HSE06 predicts that Tc on Zn's site in wurtzite ZnO (P63mc) (charge +3, spin 1, about C3v symmetry, nucleus: Zn with 4 O at 1.95 to 2.09 Å, 3.45 Å from the atom with the most spin, mean of 3 alike) has an eQV_zz/h (⁶⁷Zn) of 17.0 MHz, a quadrupole asymmetry parameter of 0.18, a spin density integrated over the atom's Voronoi cell of 0.006 electrons, a s-orbital spin population in the atom's PAW sphere of 0.001 electrons, a spin-up minus spin-down p occupation in the atom's PAW sphere of 0.002 electrons and an integrated d spin density inside the atomic PAW sphere of 0.002 electrons.